Calculated properties

HSE06 hybrid DFT run on N dangling bond + F, backed by two Si, near the interface of Si3N4 on polar Al0.25Ga0.75N faces, interface 2, Al0.25Ga0.75N (000-1) (N face)/amorphous Si3N4, d = 4.6 Å into the Si3N4 (remark: one site in one model; the site was built around H, so may be tight; a lower structure may be missing; the passivant doesn't stay bonded at the defect; the defect moves or rebonds away from this site; not checked against measurements) finished: fluorine binding energy relative to the interstitial 4.7 Å inside amorphous Si3N4, with the Fermi level at the Al0.25Ga0.75N conduction band minimum (positive if bound) = -1.75 eV